{"compound": "silver indium gallium selenide Ag3In2GaSe6", "space_group": "C2/m, No. 12", "method": "HSE", "remark": "doubtful: it includes the strain energy of another functional's geometry", "energy of mixing ΔE_mix (reference states: AgInSe2 and AgGaSe2, both in space group R-3m) [meV per atom]": 5.511}
{"compound": "silver indium gallium selenide Ag3InGa2Se6", "space_group": "C2/m, No. 12", "method": "HSE", "remark": "doubtful: it includes the strain energy of another functional's geometry", "energy of mixing ΔE_mix (reference states: AgInSe2 and AgGaSe2, both in space group R-3m) [meV per atom]": 5.447}